HSE06 (partly with r²SCAN force constants) + T-matrix and Boltzmann transport run on m-hafnium oxide, manganese on the hafnium site (MnHf), defect conc. 1E20/cm3, q = -2, 5 unpaired e⁻, directional avg., excl. free-carrier scattering (remark: the same calculation in r2SCAN missed its lab check on dopants that give free carriers; the defect's scattering is probably a little low; leaves out scattering by the defect's spin or reorientation; the host's anharmonic force constants fit less well than usual) finished: lattice contribution to the thermal conductivity at 200 K = 17.4 W m-1 K-1, lattice contribution to the thermal conductivity at 400 K = 8.69 W m-1 K-1, lattice contribution to the thermal conductivity at 600 K = 5.99 W m-1 K-1
r²SCAN ΔSCF run on a-In-Zn-O (cation ratio In:Zn = 1:5), Zn atom (with a share of the trapped electrons; neighbours O at 1.98 and 1.99 Å; nearest metal Zn at 2.36 Å; 1.65 Å from the defect) at an O vacancy (charge 0; the missing O was bonded to 1 In and 3 Zn; nearest metals Zn at 1.6 Å, Zn at 2.1 Å, Zn at 2.3 Å, In at 2.6 Å and Zn at 3.3 Å) (remark: not checked against measurements; a learned potential made the glass) finished: Zn 2p core-level binding energy shift relative to the Zn average in the defect-free film = 0.54 eV
r²SCAN+rVV10 run on polar Pca2_1 HfO2(001) slab between the (110) faces of two molybdenum electrodes shorted together, 8 cation planes thick, bcc Mo strained to fit the film, abrupt single-domain model, polarization counted from cubic fluorite, with 1/2 O removed and 1/2 N added for each outermost cation at its top interface, polarized toward the top interface, planes counted from the interface that the polarization points away from (remark: not checked against measurements) finished: Fermi-level density of states of cation layer 7 = 0.016 per eV per cation, Fermi-level density of states of cation layer 8 = 0.18 per eV per cation
ωB97M-V/SMD//B3LYP-D4 run on HF2⁻ attack on a Sn(OH)3-OSn(OH)3 cluster representing SnO2 with Sn–O bond rupture in aqueous medium, 6 additional explicit water molecules, 1 M etchant, pathway in which the metal first binds the incoming group (remark: this method missed its lab check; the metal has fewer neighbors than in many solids, so may react far more easily than its film; the metal may hold too few waters; ωB97M-V's barriers on metals are below measured ones; forms with a further bridge, which can be much lower, were left out) finished: ΔG‡ component at 25 °C from the electronic energy in vacuum = 114.1 kJ/mol, solvation part of ΔG_act (continuum model, T = 25 °C) = -47.3 kJ/mol, zero-point energy contribution to the Gibbs free energy of activation at 25 °C = -9.0 kJ/mol, ΔH‡_thermal (25 °C, excl. ZPE) = -2.1 kJ/mol, entropic contribution (−TΔS‡) to the Gibbs free energy of activation at 25 °C = 4.4 kJ/mol
transition-state theory on rev-vdW-DF2//r²SCAN+rVV10 run on otherwise adsorbate-free InAs(110) surface, reaction AsH2C(CH3)3(g) + CH3* → AsHC(CH3)3* + CH4(g) (exchange with a surface group; the molecule's H atom bonds to the surface group's C atom, and the rest of the molecule stays on the surface) at a surface In atom, H on an adjacent As, 1.57 nm² surface cell (remark: not checked against measurements) finished: log10 k (s⁻¹) for barrier crossing from the adsorbed state, 400 °C = 5.1, log10 k (s⁻¹) for barrier crossing from the adsorbed state, 550 °C = 6.4, log10 k (s⁻¹) for barrier crossing from the adsorbed state, 700 °C = 7.3
r2SCAN meta-GGA run on ruthenium diffusion in bulk body-centered cubic molybdenum (remark: this method missed its lab check) finished: migration energy of the substitutional ruthenium–molybdenum vacancy complex = 1.24 eV
HSE06 hybrid DFT run on 4H-SiC [P63mc], Mg on Si's site next to Mg on Si's site, on the hexagonal site of Si and the quasi-cubic site of Si, net spin 2 μB at charge 0 and 3 μB at charge -1, in a metastable form at charge -1 (remark: the spin is unsure; may be a broken-symmetry spin state; such barriers missed their lab check, and real ones can be far lower) finished: Eb (Marcus), hole capture, q = -1 = 0.17 eV
r²SCAN+rVV10 on rev-vdW-DF2 geometries run on bare AlN(10-10), ordered monolayer of the phosphonic acid C6H7O3P (R-PO(OH)2 → RPO3H* + H*, R = phenyl, H* on a surface anion), 3.24 molecules per nm², 1 per cell (remark: not checked against measurements; protons moved, so the layer isn't quite the equation's product) finished: energy of reaction per attached molecule starting from the unfunctionalised substrate and the gas (negative if downhill) = -7.22 eV
ωB97M-V/SMD//B3LYP-D4 with no outer waters run on aqueous conversion of [Bi(C2O4)2(H2O)3]⁻ (distorted pentagonal bipyramidal, singlet, ligand bound by 4 carboxyl O) to [Bi(C2O4)2(H2O)2]⁻ (pentagonal pyramidal, singlet, ligand bound by 4 carboxyl O), balanced by liquid water; ligand, in any protonation state: oxalate (remark: not checked against measurements) finished: standard Gibbs energy difference (products − reactants) at 25 °C = -6.8 kJ/mol
r2SCAN meta-GGA run on a-In-Zn-O (cation ratio In:Zn = 1:1), O atom (bonded to 1 In and 3 Zn; 3.49 Å from the defect) at an O vacancy holding one H (charge -1; as H on metal; the missing O was bonded to 1 In and 2 Zn; nearest metals Zn at 1.7 Å, In at 1.9 Å, Zn at 2.0 Å, Zn at 3.1 Å and Zn at 3.4 Å) (remark: not checked against measurements; a learned potential made the glass; it may ionize in a larger cell; metals trap two of the electrons, and in HSE06 such forms are almost never as stable as charge +1; without the cell's charged background, about 0.2 eV higher per unit of positive charge; with the core hole its sign may differ) finished: initial-state chemical shift of the O 1s binding energy from its mean in the defect-free film = -0.43 eV, change in the atom's initial-state O 1s binding energy on introducing the defect = -0.02 eV
RPBE//rev-vdW-DF2 run on reaction AlH3(N(CH3)3)* → AlH3* + N(CH3)3* on Al-terminated RuAl(100) precovered with 13.0 F per nm², A = 1.07 nm² (remark: the surface itself rearranges; the layer rearranges into a higher form than its reference, and a lower one may exist; only an estimate, as no saddle converged) finished: transition-state energy referenced to the vapor-phase reactant = 0.58 eV, transition-state destabilisation relative to the clean surface, both energies referenced to the gas (positive = less stable) = 1.25 eV
r²SCAN+rVV10 on rev-vdW-DF2 geometries run on bare (111)-oriented platinum surface, ordered monolayer of the phosphonic acid C12H11O3P (R-PO(OH)2 → RPO3H* + ½ H2, R = biphenyl-4-yl), Γ = 5 molecules nm⁻², 2/cell (remark: not checked against measurements) finished: Φ_bare = 5.83 eV
HSE06 hybrid DFT run on O-site N near the a-Al2O3/a-InGaZn4O7 interface, mixed Al/Zn coordination (2 Al, 1 Zn), 0.8 Å inside a-Al2O3 from interface 1 (remark: one site in one model; this method missed its lab check) finished: (0/-1) charge transition level above the VBM of amorphous InGaZn4O7 = 2.23 eV, Ec − E(0/-1), amorphous InGaZn4O7 = 0.25 eV, (0/-1) charge transition level above the VBM of amorphous Al2O3 = 2.12 eV, Ec − E(0/-1), amorphous Al2O3 = 3.31 eV
LAK on r²SCAN geometries run on a-In-Zn-O (cation ratio In:Zn = 1:3), O atom (of a hydroxyl; neighbours Zn at 1.94 Å (which has 4 O), In at 2.06 Å (6 O); H at 0.999 Å; 1.0 Å from the defect) at interstitial H (charge +1; as a hydroxyl; nearest metals Zn at 2.3 Å, Zn at 2.5 Å, In at 2.6 Å, In at 2.9 Å and Zn at 2.9 Å) (remark: such values missed their lab check; a learned potential made the glass; includes a lasting rearrangement of the glass) finished: electric quadrupole coupling constant C_Q of the O-17 nucleus = -5.36 MHz, asymmetry parameter of the nuclear quadrupole interaction = 0.72
DD-PBE0 on HSE06 geometries run on beta-silicon nitride [P6_3/m, #176], boron on the silicon site neighboring hafnium on the silicon site (BSi–HfSi), 0 charge state, S = 1/2, symmetry close to Cs finished: spin population summed over all B atoms = -0.01 electrons, spin population summed over all Hf atoms = -0.01 electrons, spin population summed over all N atoms = 1.01 electrons, spin population summed over all Si atoms = 0.01 electrons
optB88-vdW//rev-vdW-DF2 run on hfac* + NH3* → Hhfac* + NH2* on Ir(100), Hhfac: hexafluoroacetylacetone (enol), hfac: hexafluoroacetylacetonate (remark: not checked against measurements) finished: ΔE_rxn (species adsorbed separately) = -0.17 eV
rev-vdW-DF2 run on Si3H8 on Si-terminated NiSi2(111) with a preadsorbed CO density of 7.8 × 10¹⁴ cm⁻², A = 1.15 nm² (remark: this method missed its lab check on clean surfaces; the surface itself rearranges; the layer rearranges into a lower form than its reference; an adsorbed state may be short-lived; the layer has a lower arrangement that the search missed; the layer is metastable) finished: ΔE_ads (negative for stable adsorption) = -0.58 eV, E_ads − E_ads(clean surface), positive if weaker = -0.05 eV
r²SCAN+rVV10 run on hydroxylated m-ZrO2(-111) at a bridging OH coverage of 4.5 nm⁻², O atom (bonded to H and C, and to Zr of the surface; donating an H bond to O) of intact adsorbed CF3COOH, adsorbed at an areal density of 0.75/nm² (remark: at best metastable, as a reacted form is lower; a bond of the surface opens) finished: length of the O–H bond = 0.99 Å, length of the O–C bond = 1.43 Å, d(O–Zr_surf) = 2.66 Å, H···O distance of the donated hydrogen bond = 1.67 Å, Δz above the uppermost heavy atom of the adsorbate-free surface = 0.7 Å
rev-vdW-DF2//r²SCAN+rVV10 run on initially bare tetragonal SrTiO3(001), SrO-ended, after adsorbing 7.4 HCl per nm², reaction HCl(g) → HCl(surface, split or whole), 1.21 nm² cell (remark: not checked against measurements; a rebuilt layer, which a real surface needn't reach) finished: integral reaction energy at this coverage, averaged from zero coverage = -1.78 eV, avg. reaction energy, initial coverage 5.0 nm⁻², final coverage as stated = -1.30 eV
PBEsol on HSE06 geometries run on wurtzite GaN [P63mc], Mn on Ga's site next to interstitial Li, charge 0, spin 5/2, about Cs symmetry, nucleus: Ga with 4 N at 1.91 to 1.97 Å, 3.04 Å from the atom with the most spin finished: ∫(ρ↑ − ρ↓) dV over the atom's Voronoi cell = 0.012 electrons
r2SCAN meta-GGA run on amorphous In-Ga oxide (In:Ga = 1:2), Ga atom (bonded to 4 O; 2.56 Å from the defect) at an O vacancy (charge +2; the missing O was bonded to 3 Ga; nearest metals Ga at 2.2 Å, Ga at 2.6 Å, Ga at 2.6 Å, Ga at 3.1 Å and Ga at 3.2 Å) (remark: such values missed their lab check; a learned potential made the glass; includes a lasting rearrangement of the glass) finished: ⁷¹Ga C_Q = 23.8 MHz, asymmetry parameter of the nuclear quadrupole interaction = 0.67
r2SCAN meta-GGA run on a-In-Ga-O (cation ratio In:Ga = 1:1), O atom (bonded to 2 In and 1 Ga at 1.86 to 2.12 Å), defect-free, melt-quenched sample 8 (remark: such values missed their lab check; a learned potential made the glass) finished: electric quadrupole coupling constant C_Q of the O-17 nucleus = 3.62 MHz, asymmetry parameter of the nuclear quadrupole interaction = 0.68
r²SCAN on HSE06 geometries run on zinc-blende boron nitride, titanium on the boron site (TiB), charge 0, spin 1/2, about D2d symmetry, nucleus: B with 4 N at 1.53 to 1.58 Å, 2.61 Å from the atom with the most spin, mean of 4 alike finished: boron-11 quadrupole coupling constant (QCC) = 0.32 MHz, ∫(ρ↑ − ρ↓) dV over the atom's Voronoi cell = 0.002 electrons
G0W0@ωB97X-D3(BJ)//ωB97X-D3(BJ) run on gaseous SnMe3(OMe), name: methoxotrimethyltin (remark: not checked against measurements) finished: negative of the energy of occupied level 8 relative to vacuum, counted from the highest, degenerate levels grouped = 15.0 eV, negative of the energy of occupied level 9 relative to vacuum, counted from the highest, degenerate levels grouped = 16.1 eV, negative of the energy of occupied level 10 relative to vacuum, counted from the highest, degenerate levels grouped = 21.4 eV, negative of the energy of occupied level 11 relative to vacuum, counted from the highest, degenerate levels grouped = 22.1 eV, negative of the energy of occupied level 12 relative to vacuum, counted from the highest, degenerate levels grouped = 22.6 eV, negative of the energy of occupied level 13 relative to vacuum, counted from the highest, degenerate levels grouped = 29.5 eV